Simulation summary

Formula	Symmetry	Functional	Result	observed
rhombohedral Sr<sub>3</sub>ZnCoO<sub>6</sub>	R-3c, No. 167	r²SCAN+U	density 5.66 g/cm³; energy above competing phases -20 meV/atom	-
rhombohedral MgTi<sub>2</sub>VN<sub>4</sub>	R-3m, No. 166	DFT (PBEsol)	density 5.10 g/cm³; energy above competing phases 44 meV/atom; states at Fermi level 0.33 per eV per atom	-
monoclinic Mg<sub>3</sub>B<sub>6</sub>C<sub>8</sub>	C2/c, No. 15	DFT (r2SCAN)	density 2.43 g/cm³; cohesive energy 6.24 eV/atom	-
PbMnO(BO3)	Pnma	r²SCAN+U+rVV10	density 6.58 g/cm³	-
triclinic SnWSe<sub>5</sub>	P1, No. 1	r²SCAN+rVV10	density 6.60 g/cm³; energy above competing phases 45 meV/atom; cohesive energy 4.03 eV/atom; states at Fermi level 0.03 per eV per atom	-
monoclinic Nd<sub>2</sub>TiVO<sub>6</sub>	P2/c, No. 13	DFT (r2SCAN)	density 6.67 g/cm³; energy above competing phases 17 meV/atom	-
tetragonal Ba<sub>5</sub>TbTe<sub>3</sub>	P4/nmm, No. 129	DFT (r2SCAN)	density 4.62 g/cm³; energy above competing phases 129 meV/atom; states at Fermi level 0.40 per eV per atom	-
perovskite NaSbO<sub>3</sub>	-	DFT (r2SCAN)	density 5.67 g/cm³; energy above competing phases 49 meV/atom; cohesive energy 4.17 eV/atom	NaSbO3 (brizziite, R-3): density = 4.95 g/cm³ (calculated from X-ray cell)
Dy2PdGeO6	P21/c	DFT (r2SCAN)	density 8.32 g/cm³; energy above competing phases 77 meV/atom	-
rhombohedral CrMoO<sub>3</sub>	R3c, No. 161	r²SCAN+U	density 6.00 g/cm³; energy above competing phases 34 meV/atom	-
CrMoF7	C2221	r²SCAN+U+rVV10	density 4.35 g/cm³; energy above competing phases 33 meV/atom	-
orthorhombic Zn<sub>3</sub>InAsTe<sub>3</sub>	Pmm2, No. 25	r²SCAN+rVV10	density 5.67 g/cm³; energy above competing phases 14 meV/atom; cohesive energy 2.76 eV/atom	-